Al3 Ga1 P4 (space group P-43m, No. 215), Ga-site Rh, alloy with an ordered atomic arrangement / r²SCAN / dNN(Rh–P) at q = +2 2.29 Å / off-center displacement of Rh (charge state +2) 0.02 Å / dNN(Rh–P) at q = +1 2.30 Å / off-center displacement of Rh (charge state +1) 0.07 Å / dNN(Rh–P) at q = -1 2.36 Å / off-center displacement of Rh (charge state -1) 0.00 Å